Computed values

amorphous SiO2 between TiN(001) electrodes with 1.7 more O per nm², Si atom (bonded to 3 O at 1.62 to 1.72 Å and 1 Si at 2.36 Å; 1.3 Å from the defect's centre; 3.5 Å into the amorphous SiO2 from the electrode's outer plane) at an O vacancy (3.8 Å into the amorphous SiO2 from the electrode's outer plane) in a stack | PBEsol ΔSCF on r2SCAN geometries (remark: atoms' shifts narrowly missed their lab check; one small model of the interface; the shift's zero is unsure by a few tenths of an eV; the frozen core made Si's shifts 12% too large in test molecules) | Si 2p XPS peak shift toward higher binding energy relative to the mean line of defect-free a-SiO$_{2}$ at 3–5.5 Å from the metal: -0.66 eV | initial-state Si 2p binding-energy shift with respect to the mean peak position 3–5.5 Å from the metal in amorphous SiO$_{2}$ without the defect: -0.01 eV | final-state (screening) contribution to the Si 2p binding-energy shift with respect to the mean peak position 3–5.5 Å from the metal in amorphous SiO$_{2}$ without the defect: -0.65 eV